Calculated properties

LAK on r2SCAN geometries run on amorphous In-Zn oxide (In:Zn = 1:5), O atom (bonded to 3 Zn; to 4 Zn without the defect; 2.07 Å from the defect) at interstitial H (charge -1; as a hydroxyl; nearest metals Zn at 2.4 Å, Zn at 2.4 Å, Zn at 2.5 Å, Zn at 2.6 Å and Zn at 2.6 Å) (remark: such values missed their lab check; a learned potential made the glass; it may ionize in a larger cell; metals trap two of the electrons, and in HSE06 such forms are almost never as stable as charge +1; includes a lasting rearrangement of the glass) finished: quadrupole coupling C_Q of ¹⁷O = 3.04 MHz
HSE06 on r2SCAN geometries run on amorphous ternary oxide containing indium and zinc in a mole ratio of 1 to 2, O atom (bonded to 4 Zn at 1.94 to 1.99 Å), defect-free, quenched sample 5 (remark: such values missed their lab check; a learned potential made the glass) finished: quadrupole coupling C_Q of ¹⁷O = 1.75 MHz
HSE06 on r2SCAN geometries run on amorphous ternary oxide containing gallium and zinc in a mole ratio of 1 to 1, O atom (bonded to 2 Ga and 1 Zn at 1.82 to 2.06 Å), defect-free, quenched sample 4 (remark: such values missed their lab check; a learned potential made the glass) finished: quadrupole coupling C_Q of ¹⁷O = 6.18 MHz
HSE06 on r2SCAN geometries run on amorphous ternary oxide containing indium and gallium in a mole ratio of 1 to 1, O atom (bonded to 1 In and 2 Ga; 2.89 Å from the defect) at an O vacancy holding one H (charge -1; as H on metal; the missing O was bonded to 3 In and 1 Ga; nearest metals Ga at 1.5 Å, In at 2.4 Å, In at 2.4 Å, In at 2.5 Å and Ga at 3.6 Å) (remark: such values missed their lab check; a learned potential made the glass; it may ionize in a larger cell; metals trap two of the electrons, and in HSE06 such forms are almost never as stable as charge +1) finished: quadrupole coupling C_Q of ¹⁷O = 4.74 MHz
LAK on r2SCAN geometries run on amorphous ternary oxide containing gallium and zinc in a mole ratio of 1 to 5, O atom (bonded to 4 Zn; 3.05 Å from the defect) at an O vacancy holding two H (charge +2; as one H on metal and a hydroxyl; the missing O was bonded to 4 Zn; nearest metals Zn at 1.9 Å, Zn at 1.9 Å, Zn at 2.3 Å, Zn at 2.9 Å and Zn at 3.1 Å) (remark: such values missed their lab check; a learned potential made the glass) finished: quadrupole coupling C_Q of ¹⁷O = 1.90 MHz
LAK on r2SCAN geometries run on amorphous In-Ga oxide (In:Ga = 1:2), O atom (bonded to 1 In and 2 Ga; to 3 Ga without the defect; 1.89 Å from the defect) at an O vacancy (charge +2; the missing O was bonded to 2 In and 1 Ga; nearest metals In at 1.6 Å, Ga at 2.6 Å, In at 2.6 Å, Ga at 3.1 Å and Ga at 3.6 Å) (remark: such values missed their lab check; a learned potential made the glass; includes a lasting rearrangement of the glass) finished: quadrupole coupling C_Q of ¹⁷O = 6.75 MHz
HSE06 on r2SCAN geometries run on amorphous ternary oxide containing gallium and zinc in a mole ratio of 5 to 1, O atom (bonded to 2 Ga and 1 Zn; 2.83 Å from the defect) at interstitial H (charge -1; as H on metal; nearest metals Ga at 1.6 Å, Zn at 2.2 Å, Zn at 2.8 Å, Ga at 2.9 Å and Ga at 3.0 Å) (remark: such values missed their lab check; a learned potential made the glass; usually not the lowest form at this charge) finished: quadrupole coupling C_Q of ¹⁷O = 5.21 MHz
HSE06 on r2SCAN geometries run on amorphous ternary oxide containing indium and gallium in a mole ratio of 2 to 1, O atom (bonded to 3 In and 1 Ga; 2.53 Å from the defect) at an O vacancy holding one H (charge +1; as H on metal; the missing O was bonded to 4 In; nearest metals In at 2.0 Å, In at 2.3 Å, In at 2.4 Å, In at 2.5 Å and In at 3.3 Å) (remark: such values missed their lab check; a learned potential made the glass; includes a lasting rearrangement of the glass) finished: quadrupole coupling C_Q of ¹⁷O = -2.32 MHz
HSE06 on r2SCAN geometries run on amorphous mixed oxide of indium, gallium and zinc in the atomic proportions 1:4:1, O atom (bonded to 2 Ga and 1 Zn; 3.06 Å from the defect) at an O vacancy holding one H (charge -1; as H on metal; the missing O was bonded to 3 Ga; nearest metals Ga at 1.6 Å, Ga at 1.7 Å, Ga at 2.1 Å, Ga at 3.4 Å and Ga at 3.5 Å) (remark: such values missed their lab check; a learned potential made the glass; metals trap two of the electrons, and in HSE06 such forms are almost never as stable as charge +1) finished: quadrupole coupling C_Q of ¹⁷O = 6.47 MHz
LAK on r2SCAN geometries run on amorphous mixed oxide of indium, gallium and zinc in the atomic proportions 2:1:3, O atom (bonded to 4 In; 2.80 Å from the defect) at an O vacancy holding two H (charge +2; as one H on metal and a hydroxyl; the missing O was bonded to 2 In and 2 Zn; nearest metals In at 2.1 Å, In at 2.2 Å, Zn at 2.6 Å, Zn at 3.1 Å and Zn at 3.2 Å) (remark: such values missed their lab check; a learned potential made the glass) finished: quadrupole coupling C_Q of ¹⁷O = 2.19 MHz
HSE06 on r2SCAN geometries run on amorphous ternary oxide containing gallium and zinc in a mole ratio of 1 to 2, O atom (bonded to 3 Ga at 1.87 to 1.91 Å), defect-free, quenched sample 3 (remark: such values missed their lab check; a learned potential made the glass) finished: quadrupole coupling C_Q of ¹⁷O = 6.12 MHz
LAK on r2SCAN geometries run on InGaZnO4 (amorphous, quench rate = 270 K/ps), O atom (bonded to 2 In and 1 Ga; to 2 In, 1 Ga and 1 Zn without the defect; 2.64 Å from the defect) at an O vacancy with one H 3.0 Å away (charge -1; as H on metal; the missing O was bonded to 1 In, 1 Ga and 1 Zn; the metals nearest to the vacant site are Zn at 1.6 Å, In at 2.0 Å, Ga at 2.5 Å, Zn at 3.1 Å and Zn at 3.5 Å) (remark: such values missed their lab check; a learned potential made the glass; it may ionize in a larger cell; metals trap two of the electrons, and in HSE06 such forms are almost never as stable as charge +1; includes a lasting rearrangement of the glass) finished: quadrupole coupling C_Q of ¹⁷O = -2.52 MHz
LAK on r2SCAN geometries run on amorphous mixed oxide of indium, gallium and zinc in the atomic proportions 1:1:2, O atom (of a hydroxyl; neighbours Ga at 2.07 Å (which has 5 O), In at 2.12 Å (4 O); H at 0.979 Å; 0.98 Å from the defect) at interstitial H (charge +1; as a hydroxyl; nearest metals Ga at 2.5 Å, In at 2.6 Å, In at 2.7 Å, Ga at 2.9 Å and Zn at 3.0 Å) (remark: such values missed their lab check; a learned potential made the glass; the sign means little, as η is near 1) finished: quadrupole coupling C_Q of ¹⁷O = -6.05 MHz, field-gradient asymmetry η = 0.82
LAK on r2SCAN geometries run on amorphous In-Ga-Zn oxide (In:Ga:Zn = 3:1:1), O atom (bonded to 2 In and 1 Ga; 3.96 Å from the defect) at an O vacancy with one H 2.1 Å away (charge -1; as H on metal; the missing O was bonded to 1 In and 3 Zn; the metals nearest to the vacant site are Zn at 1.6 Å, Zn at 1.9 Å, In at 2.0 Å, Zn at 2.7 Å and Zn at 3.3 Å) (remark: such values missed their lab check; a learned potential made the glass; it may ionize in a larger cell; metals trap two of the electrons, and in HSE06 such forms are almost never as stable as charge +1) finished: quadrupole coupling C_Q of ¹⁷O = 2.87 MHz
LAK on r2SCAN geometries run on amorphous mixed oxide of indium, gallium and zinc in the atomic proportions 1:1:4, O atom (bonded to 1 In, 1 Ga and 1 Zn; 3.26 Å from the defect) at an O vacancy (charge 0; the missing O was bonded to 2 In and 2 Zn; nearest metals In at 1.5 Å, Zn at 1.8 Å, Zn at 2.2 Å, Ga at 3.0 Å and In at 3.1 Å) (remark: such values missed their lab check; a learned potential made the glass) finished: quadrupole coupling C_Q of ¹⁷O = 3.46 MHz
HSE06 on r2SCAN geometries run on amorphous mixed oxide of indium, gallium and zinc in the atomic proportions 2:3:1, O atom (bonded to 1 In, 2 Ga and 1 Zn; 2.77 Å from the defect) at an O vacancy holding one H (charge +1; as H on metal; the missing O was bonded to 1 In and 2 Ga; nearest metals Ga at 1.8 Å, In at 1.9 Å, Ga at 2.8 Å, Ga at 3.3 Å and Ga at 3.4 Å) (remark: such values missed their lab check; a learned potential made the glass; the sign means little, as η is near 1) finished: quadrupole coupling C_Q of ¹⁷O = -2.67 MHz
r²SCAN run on amorphous ternary oxide containing indium and gallium in a mole ratio of 1 to 5, O atom (bonded to 3 Ga at 1.87 to 1.99 Å), defect-free, quenched sample 5 (remark: such values missed their lab check; a learned potential made the glass) finished: quadrupole coupling C_Q of ¹⁷O = 4.97 MHz, field-gradient asymmetry η = 0.62
LAK on r2SCAN geometries run on amorphous mixed oxide of indium, gallium and zinc in the atomic proportions 1:3:6, O atom (bonded to 1 Ga and 3 Zn; 3.90 Å from the defect) at an O vacancy (charge 0; the missing O was bonded to 1 Ga and 3 Zn; nearest metals Ga at 1.4 Å, Zn at 1.7 Å, Zn at 1.8 Å, Zn at 2.5 Å and Zn at 3.5 Å) (remark: such values missed their lab check; a learned potential made the glass; the sign means little, as η is near 1) finished: quadrupole coupling C_Q of ¹⁷O = -2.69 MHz
HSE06 on r2SCAN geometries run on amorphous ternary oxide containing indium and zinc in a mole ratio of 5 to 1, O atom (bonded to 3 In at 2.05 to 2.16 Å), defect-free, quenched sample 5 (remark: such values missed their lab check; a learned potential made the glass) finished: quadrupole coupling C_Q of ¹⁷O = 4.02 MHz
r²SCAN run on amorphous mixed oxide of indium, gallium and zinc in the atomic proportions 3:2:1, O atom (bonded to 1 In, 1 Ga and 1 Zn; 3.85 Å from the defect) at interstitial H (charge -1; as H on metal; nearest metals In at 1.8 Å, In at 2.2 Å, Zn at 2.8 Å, In at 3.2 Å and Ga at 3.4 Å) (remark: such values missed their lab check; a learned potential made the glass; usually not the lowest form at this charge) finished: quadrupole coupling C_Q of ¹⁷O = 3.70 MHz, field-gradient asymmetry η = 0.74
LAK on r2SCAN geometries run on non-crystalline Ga2O3, O atom (neighbours Ga at 1.81 Å (which has 4 O), Ga at 1.85 Å (5 O), Ga at 1.96 Å (3 O); 2.5 Å from the defect) at an O vacancy (charge 0; the missing O was bonded to 2 Ga; nearest metals Ga at 1.4 Å, Ga at 1.6 Å, Ga at 2.7 Å, Ga at 3.6 Å and Ga at 3.6 Å) (remark: such values missed their lab check; a learned potential made the glass) finished: quadrupole coupling C_Q of ¹⁷O = 6.43 MHz, field-gradient asymmetry η = 0.37
LAK on r2SCAN geometries run on amorphous In-Ga-Zn oxide (In:Ga:Zn = 5:1:6), O atom (neighbours Zn at 2.01 Å (which has 4 O), In at 2.09 Å (4 O), In at 2.24 Å (5 O), In at 2.28 Å (6 O); 2.61 Å from the defect) at an O vacancy (charge 0; the missing O was bonded to 3 In and 1 Zn; nearest metals Zn at 1.6 Å, In at 2.1 Å, In at 2.3 Å, In at 2.8 Å and In at 2.9 Å) (remark: such values missed their lab check; a learned potential made the glass) finished: quadrupole coupling C_Q of ¹⁷O = 2.81 MHz, field-gradient asymmetry η = 0.87
HSE06 on r2SCAN geometries run on amorphous In-Ga oxide (In:Ga = 3:1), O atom (bonded to 1 In and 2 Ga at 1.84 to 2.15 Å), defect-free, quenched sample 6 (remark: such values missed their lab check; a learned potential made the glass) finished: quadrupole coupling C_Q of ¹⁷O = 4.49 MHz
LAK on r2SCAN geometries run on non-crystalline In2O3, O atom (bonded to 4 In; 2.75 Å from the defect) at interstitial H (charge -1; as a hydroxyl; nearest metals In at 2.3 Å, In at 2.6 Å, In at 2.7 Å, In at 2.9 Å and In at 3.0 Å) (remark: such values missed their lab check; a learned potential made the glass; metals trap two of the electrons, and in HSE06 such forms are almost never as stable as charge +1; includes a lasting rearrangement of the glass) finished: quadrupole coupling C_Q of ¹⁷O = -1.86 MHz